First-principles data

| Compound | Case | Theory | Remark | Result |
|---|---|---|---|---|
| perovskite BaTiO3 with 1 La for Ba and 1 Na for Ba in 8 formula units | lowest arrangement found, stress-free, space group Cm, pseudocubic axes a ≤ b ≤ c, single domain at 0 K and fixed strain | PBEsol | the same calculation in r2SCAN+rVV10 missed its lab check; seems to include a switch that may be irreversible; the cell is polar, so this may be a frozen ferroelectric's response | permittivity between fields of ±1 MV/cm (along a) 268; polarization induced by 1 MV/cm (along a, in the stiffer sense) 7.62 μC/cm²; energy density stored at 1 MV/cm (along a, in the stiffer sense) 3.40 J/cm³; polarization induced by 1 MV/cm (along a, in the softer sense) 39.73 μC/cm²; energy density stored at 1 MV/cm (along a, in the softer sense) 4.52 J/cm³ |
| perovskite BaZrO3 with 1 Ba for Zr and 1 O vacancy in 8 formula units | lowest arrangement found, stress-free, space group P1, pseudocubic axes a ≤ b ≤ c, single domain at 0 K and fixed strain | r2SCAN+rVV10 with PBEsol's Born charges and ε∞ | not checked against measurements; seems to include a switch that may be irreversible; the cell is polar, so this may be a frozen ferroelectric's response | permittivity between fields of ±1 MV/cm (along c) 75.3; polarization induced by 1 MV/cm (along c, in the stiffer sense) 4.32 μC/cm²; energy density stored at 1 MV/cm (along c, in the stiffer sense) 2.08 J/cm³; polarization induced by 1 MV/cm (along c, in the softer sense) 8.83 μC/cm²; energy density stored at 1 MV/cm (along c, in the softer sense) 2.42 J/cm³ |
| Ruddlesden-Popper phase Ba4Ti3O10 | (001) film at -2% biaxial strain, space group Fmm2, the ideal Ruddlesden-Popper cell's axes a ≤ b, single domain at 0 K and fixed strain | PBEsol | the same calculation in r2SCAN+rVV10 missed its lab check; functionals disagree on whether it's polar; the soft mode is very sensitive to the pseudopotentials; the cell is polar, so this may be a frozen ferroelectric's response | permittivity between fields of ±1 MV/cm (normal to the film) 60.5; polarization induced by 1 MV/cm (normal to the film) 5.27 μC/cm²; energy density stored at 1 MV/cm (normal to the film) 2.62 J/cm³ |
| (Ga + Cl)-doped rutile TiO2 (16-f.u. cell, 1 Ti replaced with Ga, 1 O replaced with Cl) | Cm symmetry, lowest in energy of the configurations tested, zero-stress cell, axes as in ideal rutile (a ≤ b), single domain at constant strain and 0 K | r2SCAN+rVV10 with PBEsol's Born charges and ε∞ | this method missed its lab check; the rutile cell can't hold a distortion that may lower it; the cell is polar, so this may be a frozen ferroelectric's response; undoped rutile TiO2 comes out much too soft | permittivity between fields of ±1 MV/cm (along c) 207; polarization induced by 1 MV/cm (along c, in the stiffer sense) 17.18 μC/cm²; energy density stored at 1 MV/cm (along c, in the stiffer sense) 8.04 J/cm³; polarization induced by 1 MV/cm (along c, in the softer sense) 19.27 μC/cm²; energy density stored at 1 MV/cm (along c, in the softer sense) 9.16 J/cm³ |
| Ge-doped SrZrO3 perovskite (1 Ge replacing Zr per 8 f.u.) | SG P-1, relaxed to stress = 0, a_pc ≤ b_pc ≤ c_pc, 1 domain, 0 K, const. strain | r2SCAN+rVV10 with PBEsol's Born charges and ε∞ | not checked against measurements | permittivity between fields of ±1 MV/cm (along a) 38.0; polarization induced by 1 MV/cm (along a) 3.27 μC/cm²; energy density stored at 1 MV/cm (along a) 1.64 J/cm³ |
| anatase TiO2 with 2 Ga for Ti and 1 O vacancy in 24 formula units | lowest arrangement found, stress-free, space group P2/m, the ideal anatase cell's axes a ≤ b, single domain at 0 K and fixed strain | PBEsol | the same calculation in r2SCAN+rVV10 missed its lab check; its symmetry isn't settled | permittivity between fields of ±1 MV/cm (along b) 58.1; polarization induced by 1 MV/cm (along b) 5.05 μC/cm²; energy density stored at 1 MV/cm (along b) 2.51 J/cm³ |
| perovskite SrHfO3 with 1 La for Sr and 1 Li for Sr in 8 formula units | lowest arrangement found, stress-free, space group Pm, pseudocubic axes a ≤ b ≤ c, single domain at 0 K and fixed strain | PBEsol | not checked against measurements | permittivity between fields of ±1 MV/cm (along a) 35.1; polarization induced by 1 MV/cm (along a, in the stiffer sense) 3.01 μC/cm²; energy density stored at 1 MV/cm (along a, in the stiffer sense) 1.50 J/cm³; polarization induced by 1 MV/cm (along a, in the softer sense) 3.03 μC/cm²; energy density stored at 1 MV/cm (along a, in the softer sense) 1.52 J/cm³ |
| (Pb + F)-doped rutile TiO2 (16-f.u. cell, 1 Ti replaced with Pb, 2 O replaced with F) | minimum-energy configuration among those tried, relaxed to σ = 0, SG C2, ideal rutile axes a ≤ b, one domain, 0 K, constant strain | PBEsol | the same calculation in r2SCAN+rVV10 missed its lab check; the rutile cell can't hold a distortion that may lower it; the cell is polar, so this may be a frozen ferroelectric's response; the gap is narrow, which makes responses unsure; undoped rutile TiO2 comes out much too soft | permittivity between fields of ±1 MV/cm (along c) 230; polarization induced by 1 MV/cm (along c) 20.25 μC/cm²; energy density stored at 1 MV/cm (along c) 8.17 J/cm³ |
| P/Li co-substituted rutile TiO2 (3 P and 1 Li per 16 f.u., each replacing one Ti) | minimum-energy configuration among those tried, relaxed to σ = 0, SG P1, ideal rutile axes a ≤ b, one domain, 0 K, constant strain | PBEsol | the same calculation in r2SCAN+rVV10 missed its lab check; the rutile cell can't hold a distortion that may lower it; the cell is polar, so this may be a frozen ferroelectric's response; undoped rutile TiO2 comes out much too soft | permittivity between fields of ±1 MV/cm (along c) 51.6; polarization induced by 1 MV/cm (along c, in the stiffer sense) 4.40 μC/cm²; energy density stored at 1 MV/cm (along c, in the stiffer sense) 2.18 J/cm³; polarization induced by 1 MV/cm (along c, in the softer sense) 4.55 μC/cm²; energy density stored at 1 MV/cm (along c, in the softer sense) 2.29 J/cm³ |
| (110)-oriented BaTiO3/BaZrO3 perovskite superlattice | 3 and 1 cation planes in turn, stress-free, space group Pmm2, pseudocubic axes a ≤ b, single domain at 0 K and fixed strain | PBEsol | the same calculation in r2SCAN+rVV10 missed its lab check; the cell is polar, so this may be a frozen ferroelectric's response | permittivity between fields of ±1 MV/cm (normal to the layers) 132; polarization induced by 1 MV/cm (normal to the layers) 11.56 μC/cm²; energy density stored at 1 MV/cm (normal to the layers) 5.21 J/cm³ |
| a (111) superlattice of perovskite BaTiO3 and CaTiO3 | 1 and 1 cation planes in turn, stress-free, space group R3, pseudocubic axes a ≤ b ≤ c, single domain at 0 K and fixed strain | r2SCAN+rVV10 with PBEsol's Born charges and ε∞ | this method missed its lab check; the cell is polar, so this may be a frozen ferroelectric's response | permittivity between fields of ±1 MV/cm (normal to the layers) 65.1; polarization induced by 1 MV/cm (normal to the layers, in the stiffer sense) 5.46 μC/cm²; energy density stored at 1 MV/cm (normal to the layers, in the stiffer sense) 2.71 J/cm³; polarization induced by 1 MV/cm (normal to the layers, in the softer sense) 5.89 μC/cm²; energy density stored at 1 MV/cm (normal to the layers, in the softer sense) 3.01 J/cm³ |
| perovskite-phase BaZrO3 with 1 indium substituted for zirconium and 1 hydrogen interstitial for every 8 formula units | most favorable arrangement found, cell and ions relaxed, space group Pm, pseudo-cubic axes with a ≤ b ≤ c, monodomain fixed-strain response at 0 K | r2SCAN+rVV10 with PBEsol's Born charges and ε∞ | not checked against measurements | permittivity between fields of ±1 MV/cm (along b) 45.7; polarization induced by 1 MV/cm (along b, in the stiffer sense) 3.94 μC/cm²; energy density stored at 1 MV/cm (along b, in the stiffer sense) 1.95 J/cm³; polarization induced by 1 MV/cm (along b, in the softer sense) 3.97 μC/cm²; energy density stored at 1 MV/cm (along b, in the softer sense) 1.98 J/cm³ |
| rock-salt MgO with 1 Li in place of Mg and 1 F in place of O in a 16 f.u. cell | lowest-energy configuration found, zero stress, SG I4mm, pseudocubic a ≤ b ≤ c, single-domain, 0 K, strain held fixed | PBEsol | not checked against measurements; r2SCAN+rVV10 misses the rise in permittivity seen in real (Be,Mg)O films | permittivity between fields of ±1 MV/cm (along c) 10.5; polarization induced by 1 MV/cm (along c) 0.84 μC/cm²; energy density stored at 1 MV/cm (along c) 0.42 J/cm³ |
| Ruddlesden-Popper Sr5Ti4O13 with 1 La_Sr + 1 Al_Ti in a supercell of 2 formula units | lowest-energy arrangement found, stress-free relaxation, SG C2, a ≤ b per the ideal Ruddlesden-Popper cell, single domain at 0 K with strain fixed | r2SCAN+rVV10 with PBEsol's Born charges and ε∞ | this method missed its lab check; functionals disagree on whether it's polar; the cell is polar, so this may be a frozen ferroelectric's response | permittivity between fields of ±1 MV/cm (along a) 114; polarization induced by 1 MV/cm (along a) 9.98 μC/cm²; energy density stored at 1 MV/cm (along a) 4.06 J/cm³ |
| (110)-oriented BaTiO3/BaZrO3 perovskite superlattice | superlattice of 1 and 1 alternating cation planes, stress-free, P4mm, pseudocubic a ≤ b, clamped single domain at 0 K | LDA | the same calculation in r2SCAN+rVV10 missed its lab check; the cell is polar, so this may be a frozen ferroelectric's response | permittivity between fields of ±1 MV/cm (normal to the layers) 60.5; polarization induced by 1 MV/cm (normal to the layers) 5.27 μC/cm²; energy density stored at 1 MV/cm (normal to the layers) 2.59 J/cm³ |
| (001)-oriented SrTiO3/SrZrO3 perovskite superlattice | 1/3 superlattice, fully relaxed, space group Pc, pseudocubic axes with a ≤ b, single domain, 0 K, clamped strain | LDA | not checked against measurements; the cell is polar, so this may be a frozen ferroelectric's response; omits the quantum motion that keeps real SrTiO3 non-polar | permittivity between fields of ±1 MV/cm (normal to the layers) 46.0; polarization induced by 1 MV/cm (normal to the layers, in the stiffer sense) 3.97 μC/cm²; energy density stored at 1 MV/cm (normal to the layers, in the stiffer sense) 1.98 J/cm³; polarization induced by 1 MV/cm (normal to the layers, in the softer sense) 4.01 μC/cm²; energy density stored at 1 MV/cm (normal to the layers, in the softer sense) 2.01 J/cm³ |
| Nb-doped KTaO3 perovskite (2 Nb replacing Ta per 8 f.u.) | one SQS model, zero stress, Cm phase, pseudocubic setting a ≤ b ≤ c, monodomain state at 0 K, mechanically clamped | r2SCAN+rVV10 with PBEsol's Born charges and ε∞ | this method missed its lab check; functionals disagree on how polar it is; seems to include a switch that may be irreversible; the cell is polar, so this may be a frozen ferroelectric's response; the soft mode is very sensitive to the pseudopotentials | permittivity between fields of ±1 MV/cm (along b) 184; polarization induced by 1 MV/cm (along b, in the stiffer sense) 9.61 μC/cm²; energy density stored at 1 MV/cm (along b, in the stiffer sense) 3.80 J/cm³; polarization induced by 1 MV/cm (along b, in the softer sense) 22.82 μC/cm²; energy density stored at 1 MV/cm (along b, in the softer sense) 3.71 J/cm³ |
| anatase polymorph of TiO2 doped substitutionally with 1 Er (for Ti) and interstitially with 1 H per 16 formula units | lowest-energy arrangement found, stress-free, space group Pm, axes of the ideal anatase cell with a ≤ b, single domain at 0 K, clamped strain | r2SCAN+rVV10 with PBEsol's Born charges and ε∞ | this method missed its lab check | permittivity between fields of ±1 MV/cm (along a) 53.8; polarization induced by 1 MV/cm (along a) 4.68 μC/cm²; energy density stored at 1 MV/cm (along a) 2.32 J/cm³ |
| 8-formula-unit BaTiO3 perovskite supercell with 1 Sr substituted for Ba and 1 Zr for Ti | one quasi-random atomic arrangement, lattice vectors frozen at their stress-free values, symmetry R3m, pseudo-cubic axes a, b, c from shortest to longest, one domain at 0 K | LDA | the same calculation in r2SCAN+rVV10 missed its lab check; the field probably drives it into or near another form; the cell is polar, so this may be a frozen ferroelectric's response | permittivity between fields of ±1 MV/cm (along c) 118; polarization induced by 1 MV/cm (along c, in the stiffer sense) 4.42 μC/cm²; energy density stored at 1 MV/cm (along c, in the stiffer sense) 2.09 J/cm³; polarization induced by 1 MV/cm (along c, in the softer sense) 16.25 μC/cm²; energy density stored at 1 MV/cm (along c, in the softer sense) 9.92 J/cm³ |
| LaLuO3 in its perovskite form | coherent (110) layer, biaxial misfit strain u_m = +2%, single Pnma domain, pseudo-cubic axes ordered a ≤ b, strain-clamped response at 0 K | PBEsol | not checked against measurements | permittivity between fields of ±1 MV/cm (normal to the film) 29.9; polarization induced by 1 MV/cm (normal to the film) 2.56 μC/cm²; energy density stored at 1 MV/cm (normal to the film) 1.29 J/cm³ |
| rock-salt-structured MgO with 2 Ti-for-Mg substitutions and 2 Mg vacancies among 16 formula units | lowest-energy configuration found, zero stress, SG C2/m, pseudocubic a ≤ b ≤ c, single-domain, 0 K, strain held fixed | r2SCAN+rVV10 with PBEsol's Born charges and ε∞ | not checked against measurements; r2SCAN+rVV10 misses the rise in permittivity seen in real (Be,Mg)O films | permittivity between fields of ±1 MV/cm (along a) 17.9; polarization induced by 1 MV/cm (along a) 1.50 μC/cm²; energy density stored at 1 MV/cm (along a) 0.75 J/cm³ |
| (110)-oriented SrTiO3/SrHfO3 perovskite superlattice | 3 and 1 cation planes alternating, σ = 0, space group P21, pseudocubic a ≤ b, monodomain, T = 0 K, strain held fixed | PBEsol | the same calculation in r2SCAN+rVV10 missed its lab check; the cell is polar, so this may be a frozen ferroelectric's response; omits the quantum motion that keeps real SrTiO3 non-polar | permittivity between fields of ±1 MV/cm (normal to the layers) 87.4; polarization induced by 1 MV/cm (normal to the layers) 7.65 μC/cm²; energy density stored at 1 MV/cm (normal to the layers) 3.83 J/cm³ |
| Sr5Ti4O13 in the Ruddlesden-Popper structure with 1 substitutional Hf on the Ti sublattice per 2-formula-unit cell | stress-free, space group P1, the ideal Ruddlesden-Popper cell's axes a ≤ b, single domain at 0 K and fixed strain | PBEsol | the same calculation in r2SCAN+rVV10 missed its lab check; functionals disagree on whether it's polar; seems to include a switch that may be irreversible; the cell is polar, so this may be a frozen ferroelectric's response | permittivity between fields of ±1 MV/cm (along b) 161; polarization induced by 1 MV/cm (along b, in the stiffer sense) 11.58 μC/cm²; energy density stored at 1 MV/cm (along b, in the stiffer sense) 4.54 J/cm³; polarization induced by 1 MV/cm (along b, in the softer sense) 16.77 μC/cm²; energy density stored at 1 MV/cm (along b, in the softer sense) 4.56 J/cm³ |
| Sn-doped SrZrO3 perovskite (6 Sn replacing Zr per 8 f.u.) | one quasi-random atomic arrangement, lattice vectors frozen at their stress-free values, symmetry P21/m, pseudo-cubic axes a, b, c from shortest to longest, one domain at 0 K | r2SCAN+rVV10 with PBEsol's Born charges and ε∞ | not checked against measurements | permittivity between fields of ±1 MV/cm (along c) 19.6; polarization induced by 1 MV/cm (along c) 1.65 μC/cm²; energy density stored at 1 MV/cm (along c) 0.82 J/cm³ |